[hybrid DFT (HSE06)] Pd13Sn2(001) slab in P-1, slab thickness = 15.4 Å: density of electronic states g(E) within roughly 0.2 eV on either side of the Fermi level = 0.518 states/eV per atom
[hybrid DFT (HSE06)] Ti2MoGe6(001) slab in C222, slab thickness = 13.4 Å (remark: doubtful: it includes the strain energy of another functional's geometry): surface formation energy = 1.73 J/m2
[DFT (r2SCAN)] ScPt2Ag in I4/mmm: density of electronic states g(E) within roughly 0.4 eV on either side of the Fermi level = 0.332 states/eV per atom
[DFT (PBEsol)] Zn4SiGeSe8 in I-4: volume per atom = 22.7 Å3/atom